Calculations on Y₃Si₅ON₉ (Pbcm) with r²SCAN yield a pressure derivative of the band gap of 3.3 meV/GPa, a calculated band-gap deformation potential dE_g/d ln V of -0.61 eV, a calculated aV (lowest direct gap) of -1.77 eV and a bulk modulus (K) of 184 GPa.
Calculations on CuMg₉O₁₀ (C2/m) with r²SCAN yield a pressure derivative of the band gap of -4.1 meV/GPa, a calculated band-gap deformation potential dE_g/d ln V of 0.68 eV, a logarithmic volume derivative of the magnetic moment of 0.04 and a bulk modulus (K) of 167 GPa.
Calculations on SrCrF₅ (C2/c) with r2SCAN+U yield a pressure derivative of the band gap of 25.8 meV/GPa, a calculated band-gap deformation potential dE_g/d ln V of -1.74 eV, a calculated aV (lowest direct gap) of -1.74 eV, a logarithmic volume derivative of the magnetic moment of 0.05 and a bulk modulus (K) of 67.3 GPa.
Calculations on AgCd₂InS₄ (Cm) with r2SCAN+rVV10 yield a pressure derivative of the band gap of 31.3 meV/GPa, a calculated band-gap deformation potential dE_g/d ln V of -1.84 eV, a calculated aV (lowest direct gap) of -1.84 eV and a bulk modulus (K) of 58.8 GPa.
With r2SCAN+rVV10, we obtain for ZrSe₂S (P2₁/m) a pressure derivative of the band gap of -102 meV/GPa, a calculated band-gap deformation potential dE_g/d ln V of 3.67 eV, a calculated aV (lowest direct gap) of 4.31 eV and a bulk modulus (K) of 36.1 GPa.
Calculations on C12H24CdCl6N4O2 (P-1) with r2SCAN+rVV10 yield a pressure derivative of the band gap of -16.5 meV/GPa, a calculated band-gap deformation potential dE_g/d ln V of 0.30 eV, a calculated aV (lowest direct gap) of 0.08 eV and a bulk modulus (K) of 18.0 GPa.
Calculations on AgZnF₆ (R3̄) with r²SCAN yield a pressure derivative of the band gap of -32.2 meV/GPa, a calculated band-gap deformation potential dE_g/d ln V of 0.81 eV, a calculated aV (lowest direct gap) of -0.21 eV, a logarithmic volume derivative of the magnetic moment of -0.38 and a bulk modulus (K) of 25.2 GPa.
Calculations on Ho₂CuGe₄O₁₂ (P1̄) with r²SCAN (remark: 4f levels left out; 4f moments left out) yield a pressure derivative of the band gap of 9.5 meV/GPa, a calculated band-gap deformation potential dE_g/d ln V of -0.90 eV, a logarithmic volume derivative of the magnetic moment of 0.04 and a bulk modulus (K) of 94.8 GPa.
With r2SCAN+U, we obtain for Li₁₂Mo₅O₁₇ (P1̄) a pressure derivative of the band gap of -26.8 meV/GPa, a calculated band-gap deformation potential dE_g/d ln V of 2.67 eV, a calculated aV (lowest direct gap) of 2.66 eV, a logarithmic volume derivative of the magnetic moment of 0.41 and a bulk modulus (K) of 99.6 GPa.
With r2SCAN+rVV10, we obtain for plumbic oxide (P2₁/m) a pressure derivative of the band gap of -89.9 meV/GPa, a calculated band-gap deformation potential dE_g/d ln V of 1.62 eV, a calculated aV (lowest direct gap) of 1.42 eV, a logarithmic volume derivative of the magnetic moment of 0.09 and a bulk modulus (K) of 18.1 GPa. As measured, PbO2 (III) has a bulk modulus of 223 GPa.
Calculations on terbium orthoarsenate (I4₁/amd) with r²SCAN (remark: 4f levels left out) yield a pressure derivative of the band gap of 41.5 meV/GPa, a calculated band-gap deformation potential dE_g/d ln V of -5.85 eV, a calculated aV (lowest direct gap) of -5.85 eV and a bulk modulus (K) of 141 GPa.
With r²SCAN, we obtain for MnAl₂SeS₃ (P1) a pressure derivative of the band gap of -48.4 meV/GPa, a calculated band-gap deformation potential dE_g/d ln V of 2.10 eV, a calculated aV (lowest direct gap) of 2.79 eV, a logarithmic volume derivative of the magnetic moment of 0.04 and a bulk modulus (K) of 43.3 GPa.